First-principles data

With r2SCAN+D4, we obtain for 1T-PtS2 (P-3m1) a barrier to sliding of 3.28 meV/Å².